First-principles data

r²SCAN run on Ca₄Hf₄O₁₁ (space group Pm), (010) surface, terminated by half a plane of Ca₂O over 2 O finished: surface formation energy = 1.29 J m⁻²
DD-RSH-CAM run on wurtzite CdTe, fluorine at the tellurium position (FTe) finished: (-/+) level relative to the valence band maximum = 1.52 eV, (-/+) level's depth below the conduction band minimum = 0.51 eV
r2SCAN+U run on Mg₁.₅Ni₀.₅V₂O₇ (space group P2₁/c), randomly substituted solid solution finished: V/N = 11.6 Å^3/atom
r2SCAN with HSE06 band edges run on delafossite CuAlO₂ (space group R3̄m), aluminum-on-copper antisite (AlCu) finished: ZPL for capture of a valence-band hole (initial charge state 0) = 1.82 eV, reorganisation energy λ for hole capture by a centre of charge 0 = 0.33 eV, mean energy of the phonons coupled to hole capture by a centre of charge 0 = 71 meV, lower limit on the Huang–Rhys factor for hole capture by a center of charge 0 = 4.6, classical barrier for nonradiative hole capture in charge state 0 = 1.72 eV, peak emission energy E_em for hole capture at charge 0 (if radiative) = 1.50 eV
HSE run on witherite (BaCO₃), (101) surface, terminated by 2 O over BaC, from the bulk band edges finished: electron affinity = -0.04 eV
HSE run on MgO (space group Fm-3m), F on O's site next to a vacancy of O finished: E_bind for E_F at the VBM (positive = bound) = -0.84 eV, E_bind for E_F at midgap (positive = bound) = -0.44 eV, E_bind for E_F at the CBM (positive = bound) = 0.04 eV, E_bind for neutral pair from neutral constituents (positive = bound) = 0.04 eV
r²SCAN run on Mn₃AuN (space group Pm3̄m), (111) surface, terminated by half a plane of N over Mn₃Au finished: scalar surface stress ½ Tr f (positive if tensile) = 0.2 N/m
r2SCAN+U+rVV10 run on Cr₂XeF₁₀ (space group P1̄), (001) surface, terminated by F over CrF, F, F, Xe and F finished: sphere-integrated magnetisation of the outermost chromium atoms = 1.53 μB